With DFT (PBEsol), we obtain for Co substituting for Mo in Mo2C [P-31m] (1 in 18) a density of states within about 0.4 eV of the Fermi level of 0.652 states/eV per atom.
With r2SCAN meta-GGA, we obtain for a gallium-for-tin substitution in CaMn₂SnO₆ [#146] (sublattice concentration 1/4) a substitution energy of -0.18 eV.
Calculations on the (101) surface of Hf₄NbZn₅ [#123] (t_film = 6.5 Å) with optB88-vdW (remark: doubtful: it includes the strain energy of another functional's geometry) yield a surface energy of 1.90 J/m2.
With HISS+SOC, we obtain for a film, in (001) orientation, of La₃Ga₂Ge₄ (approximately 8 Å thick, indexed in the ordered unit cell, with In on the outermost Ga sites) a density of states within about 0.2 eV of the Fermi level of 0.396 states/eV per atom.
With HSE06 hybrid DFT, we obtain for the (110) surface of MgZrPdZn [#216] (t_film = 4.6 Å) (remark: doubtful: it includes the strain energy of another functional's geometry) a surface energy of 1.42 J/m2.
With HSE06 hybrid DFT, we obtain for the (100) surface of In₂Al₃P₂As₃ [#5] (t_film = 4.5 Å) a theoretical smallest direct gap of 0.992 eV.
Calculations on a film, in (001) orientation, of ScGaAl (approximately 8 Å thick, indexed in the ordered unit cell, with Cd on the outermost Ga sites) with PBEsol+SOC yield a density of states within about 0.2 eV of the Fermi level of 0.861 states/eV per atom.
Calculations on Fe₆Al₃InSi₆ [#1] with r2SCAN meta-GGA yield an energy of mixing from Fe3Al2Si3 and Fe3In2Si3 in the P-1 structure of -3.167 meV/atom.